Simulation summary

DFT-r2SCAN predicts that hexagonal TaSi2 has an imaginary part of the dielectric constant due to interband transitions at 0.5 eV of 43, an imaginary part of the dielectric constant due to interband transitions at 0.75 eV of 12, an imaginary part of the dielectric constant due to interband transitions at 1 eV of 8.5, an imaginary part of the dielectric constant due to interband transitions at 1.25 eV of 13, an imaginary part of the dielectric constant due to interband transitions at 1.5 eV of 19 and an imaginary part of the dielectric constant due to interband transitions at 2 eV of 15. DFT-r2SCAN predicts that NiZrMg (Cmcm) has an imaginary part of the dielectric constant due to interband transitions at 3 eV of 13 and an imaginary part of the dielectric constant due to interband transitions at 5 eV of 6.7. DFT-r2SCAN gives Sr5Ge7 (P-62m) an imaginary part of the dielectric constant due to interband transitions at 0.5 eV of 21, an imaginary part of the dielectric constant due to interband transitions at 0.75 eV of 21, an imaginary part of the dielectric constant due to interband transitions at 1 eV of 14, an imaginary part of the dielectric constant due to interband transitions at 1.25 eV of 11, an imaginary part of the dielectric constant due to interband transitions at 1.5 eV of 9.9 and an imaginary part of the dielectric constant due to interband transitions at 2 eV of 9.8. DFT-r2SCAN predicts that MoTaN (P4/nmm) has an imaginary part of the dielectric constant due to interband transitions at 0.5 eV of 9.3, an imaginary part of the dielectric constant due to interband transitions at 0.75 eV of 7.6, an imaginary part of the dielectric constant due to interband transitions at 1 eV of 9.1, an imaginary part of the dielectric constant due to interband transitions at 1.25 eV of 25, an imaginary part of the dielectric constant due to interband transitions at 1.5 eV of 33 and an imaginary part of the dielectric constant due to interband transitions at 2 eV of 18. DFT-r2SCAN predicts that ZnAuNiLa2 (P21/m) has an imaginary part of the dielectric constant due to interband transitions at 0.5 eV of 81, an imaginary part of the dielectric constant due to interband transitions at 0.75 eV of 52, an imaginary part of the dielectric constant due to interband transitions at 1 eV of 40, an imaginary part of the dielectric constant due to interband transitions at 1.25 eV of 29, an imaginary part of the dielectric constant due to interband transitions at 1.5 eV of 21 and an imaginary part of the dielectric constant due to interband transitions at 2 eV of 18. DFT-r2SCAN predicts that ZnAuCuRh (Pmmm) has an imaginary part of the dielectric constant due to interband transitions at 0.5 eV of 44, an imaginary part of the dielectric constant due to interband transitions at 0.75 eV of 36, an imaginary part of the dielectric constant due to interband transitions at 1 eV of 26, an imaginary part of the dielectric constant due to interband transitions at 1.25 eV of 21, an imaginary part of the dielectric constant due to interband transitions at 1.5 eV of 21 and an imaginary part of the dielectric constant due to interband transitions at 2 eV of 18. DFT-r2SCAN gives Ti3V2B6 (Cmmm) an imaginary part of the dielectric constant due to interband transitions at 0.5 eV of 27, an imaginary part of the dielectric constant due to interband transitions at 0.75 eV of 25, an imaginary part of the dielectric constant due to interband transitions at 1 eV of 27, an imaginary part of the dielectric constant due to interband transitions at 1.25 eV of 22, an imaginary part of the dielectric constant due to interband transitions at 1.5 eV of 21 and an imaginary part of the dielectric constant due to interband transitions at 2 eV of 20. DFT-r2SCAN gives Co2NbSc (P4/mmm) an imaginary part of the dielectric constant due to interband transitions at 3 eV of 21 and an imaginary part of the dielectric constant due to interband transitions at 5 eV of 9.2. DFT-r2SCAN predicts that beta-NbH has an imaginary part of the dielectric constant due to interband transitions at 0.5 eV of 30, an imaginary part of the dielectric constant due to interband transitions at 0.75 eV of 31, an imaginary part of the dielectric constant due to interband transitions at 1 eV of 31, an imaginary part of the dielectric constant due to interband transitions at 1.25 eV of 28, an imaginary part of the dielectric constant due to interband transitions at 1.5 eV of 24 and an imaginary part of the dielectric constant due to interband transitions at 2 eV of 21. r²SCAN+rVV10 predicts that ScTe2 (Cmcm) has an imaginary part of the dielectric constant due to interband transitions at 0.5 eV of 0.23, an imaginary part of the dielectric constant due to interband transitions at 0.75 eV of 0.48, an imaginary part of the dielectric constant due to interband transitions at 1 eV of 1.7, an imaginary part of the dielectric constant due to interband transitions at 1.25 eV of 4.0, an imaginary part of the dielectric constant due to interband transitions at 1.5 eV of 7.5 and an imaginary part of the dielectric constant due to interband transitions at 2 eV of 12. DFT-r2SCAN gives NbTi5C6 (C2/m) an imaginary part of the dielectric constant due to interband transitions at 3 eV of 25 and an imaginary part of the dielectric constant due to interband transitions at 5 eV of 11. DFT-r2SCAN gives Sc4MgZnGa2 (R-3m) an imaginary part of the dielectric constant due to interband transitions at 3 eV of 12 and an imaginary part of the dielectric constant due to interband transitions at 5 eV of 8.1. DFT-r2SCAN gives Al3Cu2NiZr2Hf (Amm2) an imaginary part of the dielectric constant due to interband transitions at 0.5 eV of 46, an imaginary part of the dielectric constant due to interband transitions at 0.75 eV of 51, an imaginary part of the dielectric constant due to interband transitions at 1 eV of 40, an imaginary part of the dielectric constant due to interband transitions at 1.25 eV of 36, an imaginary part of the dielectric constant due to interband transitions at 1.5 eV of 26 and an imaginary part of the dielectric constant due to interband transitions at 2 eV of 21. DFT-r2SCAN gives RhW2Ti2 (I4/mmm) an imaginary part of the dielectric constant due to interband transitions at 0.5 eV of 59, an imaginary part of the dielectric constant due to interband transitions at 0.75 eV of 51, an imaginary part of the dielectric constant due to interband transitions at 1 eV of 48, an imaginary part of the dielectric constant due to interband transitions at 1.25 eV of 42, an imaginary part of the dielectric constant due to interband transitions at 1.5 eV of 40 and an imaginary part of the dielectric constant due to interband transitions at 2 eV of 32. r²SCAN+rVV10 predicts that C15 Bi2Rb has an imaginary part of the dielectric constant due to interband transitions at 3 eV of 1.6 and an imaginary part of the dielectric constant due to interband transitions at 5 eV of 5.9. r²SCAN+rVV10 gives Y3InTe2 (Immm) an imaginary part of the dielectric constant due to interband transitions at 3 eV of 7.8 and an imaginary part of the dielectric constant due to interband transitions at 5 eV of 6.7.